clean surface of InGaZnO4 in the amorphous phase, C atom (bonded to 3 H and Ga; C-Ga 1.95 Å) of intact adsorbed GaMe3, adsorbed at a surface density of 0.86 × 10¹⁴ per cm²
functional: HSE06 ΔSCF on r²SCAN+rVV10 geometries
remark: its lab check passed, but had no case like this; one small patch, and a learned potential made the glass; at best metastable, as a reacted form is lower
C 1s core ionization energy (relative to the vacuum level of the surface with no adsorbate, calibrated using one experimental peak): 289.10 eV

the gas-phase reaction La(SMe)3 → La(SMe)2 + SMe
functional: a collision-limit estimate on PBE0-D3(BJ)
remark: not checked against measurements
upper bound on log10(k∞/s⁻¹) at 200 °C: -21.6
upper bound on log10(k∞/s⁻¹) at 300 °C: -14.4
upper bound on log10(k∞/s⁻¹) at 400 °C: -9.3

rearranged form of amorphous SiO2 with OH, then modified (added HF: 0.7 per nm²), recoil ejection of F from the surface, 1.45 nm² slab at 0 K, F launched along the outward normal from 1.47 Å below the top atom, 1 bond to substrate Si
functional: HSE06 on r²SCAN geometries
remark: not checked against measurements; a learned potential made the glass
unrelaxed removal energy of neutral F (all atoms fixed): 6.97 eV

threefold-coordinated Si atom with one dangling bond and three Si neighbours, near the interface between HfO2 and Si(001), 0.7 Å above the lower Si(001)/HfO2 interface, in the Si, interface 2
functional: HSE06
remark: one site in one model
net spin polarization N↑ − N↓ in charge state +1: 0.00 Bohr magnetons
Si–Si bond length, the shortest bond of the Si atom, in charge state +1: 2.272 Å
IAO charge on the silicon atom (q = +1): 0.18 e

the aqueous oxidation of the Si-H bond of Si(SiH3)3-H (a cluster model of silicon) by HO2⁻, 3 further explicit waters, etchant at 1 mol/L, multistep oxidation
functional: DLPNO-CCSD(T)/CBS//B3LYP-D4 plus ωB97M-V/SMD solvation
remark: this method missed its lab check; the change with temperature is unreliable
log10 of the reaction rate per bond in 1/s from the Eyring equation at 80 °C with 1 M etchant: 0.0

O at the Cu Σ3 (112)[1-10] symmetric tilt GB (fcc), 0.63 nm² per solute atom
functional: r2SCAN
remark: this method missed its lab check
minimum segregation energy over all sites, relative to an interstitial site in bulk Cu (negative if bound): -0.76 eV

gaseous Ru(tBu-amd)2(CO)2, tBu-amd: N,N'-di-tert-butylacetamidinato
functional: ωB97M-V//PBE0-D3(BJ)
ground-state spin multiplicity (2S+1): 1

Cl dissociation step SiCl2OC(CH3)(CHC(CH3)(O))(ad) → SiClOC(CH3)(CHC(CH3)(O))(ad) + Cl(ad) on the Si-terminated PtSi(011) slab (bulk cell with b < a < c)
functional: harmonic transition-state theory on r²SCAN+rVV10//rev-vdW-DF2
remark: the same calculation in rev-vdW-DF2 missed its lab check on barriers; the barrier may be far too high, as the path may not begin at the reactant's lowest pose
log10 k_fwd (s⁻¹) at 200 °C: 7.4
log10 k_fwd (s⁻¹) at 300 °C: 8.3
log10 k_fwd (s⁻¹) at 400 °C: 9.0
log₁₀(k_−1/s⁻¹), reverse step, per site with θ = 1 for each reacting adsorbate, T = 300 °C: 4.3

dimerized Si(100) (2×1) with a single F chemisorbed on every dimer atom, one impact of a neutral 15 eV Ar atom, incident along the normal, aimed at a point 0.1 Å from the highest atom, which is F, on a line that passes 0.11 Å from F 1.5 Å above the top and 0.60 Å from Si at the top, slab at 0 K, depths below the host's highest atom, negative above it
functional: r²SCAN molecular dynamics
remark: the total energy wasn't well conserved; one trajectory, not a mean
projectile's kinetic energy 1.3 fs into the simulation: 15.01 eV
projectile's kinetic energy 8.9 fs into the simulation: 14.87 eV
projectile's kinetic energy 16.7 fs into the simulation: 13.04 eV
projectile's kinetic energy 23.9 fs into the simulation: 6.12 eV
projectile's kinetic energy 28.5 fs into the simulation: 2.20 eV
projectile's kinetic energy 70 fs into the simulation: 0.14 eV

zb-Al0.75Sc0.25N:Zr with Zr on 6.25% of cation sites and compensating cation vacancies on 2.08%, zero pressure, one Al32Sc12Zr3N48 SQS
functional: r²SCAN+rVV10
average Bader charge of Al: 2.48 e
average Bader charge of Sc: 1.86 e
average Bader charge of Zr: 2.24 e
average Bader charge of N: -2.26 e

HI* on Si-terminated TaSi2(10-12)
functional: r²SCAN+rVV10//rev-vdW-DF2
remark: the same calculation in rev-vdW-DF2 missed its lab check
ΔE_ads (negative for stable adsorption): -0.33 eV

the gas-phase dissociation ZnMePh → ZnPh + CH3
functional: B2GP-PLYP-D3(BJ)//ωB97X-D3(BJ)
remark: not checked against measurements
bond dissociation energy at 0 K: 3.08 eV